We ran r²SCAN+rVV10 on one Ir adatom on the Cu(111) surface biaxially compressed by 3% (remark: not checked against measurements) and found that its lowest hopping diffusion barrier is 0.099 eV. We ran HSE06 on r²SCAN geometries on an O atom (bonded to 4 Zn; 3.64 Å from the defect) at interstitial H (charge -1; as a hydroxyl; nearest metals Zn at 2.4 Å, Zn at 2.5 Å, Zn at 2.5 Å, Zn at 2.5 Å and Zn at 2.6 Å) in amorphous In-Zn oxide (In:Zn = 1:5) (remark: such values missed their lab check; a learned potential made the glass; it may ionize in a larger cell; metals trap two of the electrons, and in HSE06 such forms are almost never as stable as charge +1) and found that its electric quadrupole coupling constant C_Q of the O-17 nucleus is 1.60 MHz. We ran r²SCAN on wurtzite AlN co-doped with Ca (8.33% of cation sites) and Hf (8.33% of cation sites) ((0001) thin film under -1% biaxial strain, one quasirandom Al40Ca4Hf4N48 supercell) (remark: the same calculation in r2SCAN+rVV10 missed its lab check) and found that its square of the thickness-mode electromechanical coupling factor kt is 6.5 %. When an N atom (in C10H31N5Ta, which has no bond to the surface; bonded to 2 C and Ta; N-C 1.44 to 1.45 Å, N-Ta 2.02 Å) of reacted Ta(NMe2)5 (turned into C10H31N5Ta (with H from the slab, with no bond to the surface)) on H-covered Ru(0001) (θ = 1 ML, fcc sites) (adsorbed at a surface density of 0.99 × 10¹⁴ per cm²) is calculated with PBEsol ΔSCF on r²SCAN+rVV10 geometries (remark: its lab check passed, but had no case like this; other products may be lower; the hole is probably overscreened in this small cell; a charge-transfer final state, so the main line may lie higher), the N 1s XPS peak position on a Fermi-referenced binding-energy scale calibrated with one measured line is 399.53 eV. When the aqueous cleavage of the Ge-Ge bond of Ge(GeH3)(OH)2-GeH3 (a cluster model of germanium) by F⁻ with NH4⁺ (3 additional explicit water molecules, 1 M preassociated etchant, associative pathway) is calculated with ωB97M-V/SMD//B3LYP-D4 (remark: this method missed its lab check), the Gibbs free energy of association of the separated reactants into the reactant complex at 25 °C is 19.9 kJ/mol, the free energy of the Ge–F bond-forming transition state TS1 relative to the isolated reactants at 25 °C is 46.3 kJ/mol, the ΔG for forming the first intermediate, an adduct, from the separate reactants at 25 °C is 37.7 kJ/mol, the Gibbs free energy of TS2 (Ge–Ge bond cleavage) relative to the separated reactants at 25 °C is 105.6 kJ/mol, the Gibbs free energy change at 25 °C from the separated reactants to the second intermediate, with the bond broken and a new group bonded to the central atom is 98.3 kJ/mol and the ΔG(TS3, H transfer) vs. separated reactants at 25 °C is 117.3 kJ/mol. We ran transition-state theory on HSE06-D3(BJ)//r²SCAN+rVV10 with a ωB97M-V cluster correction on the reaction SnCl4(g) + H* → SnCl3* + HCl(g) (exchange with a surface group; the two bonds swap partners) at a surface Si atom on H-terminated Si(110) (cell cross-section 1.25 nm² parallel to the surface) (remark: not checked against measurements) and found that its log10 k_ads→TS (k in s⁻¹) at 800 °C is 3.0 and its log10 k_ads→TS (k in s⁻¹) at 1000 °C is 4.6. We ran LAK on r²SCAN geometries on a Ga atom (bonded to 4 O at 1.84 to 1.87 Å) (the lower in coupling of 2 such) in a-InGaZnO4 cooled at a rate of 270 × 10¹² K/s (melt-quench model no. 2, without defects) (remark: such values missed their lab check; a learned potential made the glass) and found that its gallium-71 quadrupolar coupling C_Q is -9.4 MHz. When an In atom (bonded to 6 O; 3.65 Å from the defect) at an O vacancy holding one H (charge -1; as H on metal; the missing O was bonded to 2 In and 2 Zn; nearest metals Zn at 1.8 Å, In at 2.0 Å, In at 2.3 Å, Zn at 2.4 Å and Zn at 3.3 Å) in non-crystalline In-Zn oxide of metal composition In:Zn = 1:3 is calculated with r²SCAN (remark: such values missed their lab check, which had only other elements; a learned potential made the glass; it may ionize in a larger cell; metals trap two of the electrons, and in HSE06 such forms are almost never as stable as charge +1), the ¹¹⁵In nuclear quadrupole coupling constant (C_Q) is 112 MHz and the asymmetry parameter η of the electric field gradient tensor is 0.81.